Calculated properties

Task: estimate the r2SCAN molecular dynamics result for one impact of a neutral 25 eV Ar atom on Si(100)-(2×1), with one H on each dimer atom, after adding 5.1 HF per nm² (incident along the normal, on a line that passes 1.55 Å from F 0.4 Å above the top and 1.44 Å from Si 0.5 Å below the top, slab at 0 K, depths below the host's highest atom, negative above it) (remark: one trajectory, not a mean).
Answer: slab kinetic energy at 1.2 fs 0.00 eV, slab kinetic energy at 7.1 fs 0.00 eV, slab kinetic energy at 13 fs 0.03 eV, slab kinetic energy at 19 fs 0.57 eV, slab kinetic energy at 21.5 fs 1.28 eV and slab kinetic energy at 25.4 fs 2.68 eV

Task: estimate the r2SCAN molecular dynamics result for one impact of a neutral 25 eV Ar atom on hydroxylated monoclinic HfO2(001), with 7.6 bridging OH per nm², after adding 7.6 HF per nm² (incident along the normal, on a line that passes 1.80 Å from H 0.1 Å above the top and 0.96 Å from F 0.9 Å below the top, slab at 0 K, depths below the host's highest atom, negative above it) (remark: the total energy wasn't well conserved; one trajectory, not a mean).
Answer: slab kinetic energy at 303.8 fs 7.96 eV